Simulation summary

r²SCAN gives the Ag-Au-Sn compound AgAu₆Sn in Amm2, #38 an electrons per atom (filled shells, Ag 4d) of 9.9, a band centre from the Fermi level (filled shells, Ag 4d) of -4.76 eV, an electrons per atom (filled shells, Au 5d) of 9.8, a band centre from the Fermi level (filled shells, Au 5d) of -4.49 eV, an electrons per atom (filled shells, Sn 5s) of 1.6 and a band centre from the Fermi level (filled shells, Sn 5s) of -7.64 eV.
r²SCAN predicts that the Hf-Sn compound HfSn₂ in Cmcm, #63 has an electrons per atom (filled shells, Hf 5d) of 3.3, a band centre from the Fermi level (filled shells, Hf 5d) of -2.66 eV, an electrons per atom (filled shells, Sn 5s) of 1.3, a band centre from the Fermi level (filled shells, Sn 5s) of -8.06 eV, an electrons per atom (filled shells, Sn 5p) of 2.7 and a band centre from the Fermi level (filled shells, Sn 5p) of -3.90 eV.